Computed values

compound, space group, theory, remark, highest Γ-point phonon frequency [cm^-1]
SiSn, P-3m1, GFN1-xTB (tight binding), without LO-TO splitting, 411
Cd5MgS6, P3m1, r2SCAN meta-GGA, without LO-TO splitting, 369